Computed values

Crystal	Space group	Functional	Spin splitting between the valence band edges [eV]	Energy separation between the spin-up and spin-down conduction band minima [eV]
C5H9N2O8Yb	C222_1	r²SCAN+rVV10	0.25	3.70
Eu2(HPO3)3	P-1	r2SCAN meta-GGA	0.21	3.86
CeKP2S6	P2_1/c	r2SCAN meta-GGA	1.00	0.83
CrAlCl6	C2	r²SCAN+U+rVV10	0.33	1.09
Cs3VCl7	P4/mbm	r²SCAN+U+rVV10	0.02	0.85
EuCaP2O7	P-1	r2SCAN meta-GGA	4.83	0.18
AgV2(P2O7)2	P-1	r²SCAN+U	0.80	0.92
C12H20Ca2CuN6O22	P-1	r²SCAN+U+rVV10	0.24	0.28
CoCs3Br5	I4/mcm	r²SCAN+U+rVV10	0.01	1.48
CaTi3O13P3	P2_1/m	r²SCAN+U	0.13	0.59
C4H6CuN8	P2_1/c	r²SCAN+rVV10	0.19	2.76
PuNa2KBr6	R3	r²SCAN+U	1.07	1.72
Cu2CeNaCl8	P-1	r²SCAN+U	0.50	0.29
Ge2MoF8	P-1	r²SCAN+U+rVV10	0.68	1.06
UK2Cl4F2	P-1	r²SCAN+U	1.58	0.65
Pu3InBa4O12	P-1	r²SCAN+U	0.06	0.43
MnW3(PO4)6	R3	r²SCAN+U	2.12	0.33
NpCe2Cs2S6	C2/m	r²SCAN+rVV10	1.97	0.70
Cr4GdRb5O16	P2/m	r2SCAN meta-GGA	0.00	0.03
LiNiGeO4	Imma	r²SCAN+U	1.21	1.56
NiZn2TeO6	C2/c	r²SCAN+U	0.50	0.08
Cr4FeCuSe8	F-43m	r2SCAN meta-GGA	0.45	0.78
PuLaH2I4	P-6m2	r²SCAN+rVV10	1.28	1.49
FeZn3Ca4Si8O24	P1	r²SCAN+U	1.34	0.04
C38H24Co2N6O10	P-1	r²SCAN+rVV10	0.15	0.08
RbV2P3O12	C2	r²SCAN+U	0.98	0.86
NiCaSrF6	P-31c	r²SCAN+U	0.16	0.43
Cu2GdLiF8	I422	r²SCAN+U	0.18	2.34
HgMnCl4	R-3m	r²SCAN+U+rVV10	0.42	0.04
C10H22CoN4O16P4	P-1	r²SCAN+U+rVV10	0.42	0.24
PuAgNaBr5	C2/c	r²SCAN+U	0.52	1.51
HfMn2CaO6	R3	r²SCAN+U	1.87	1.64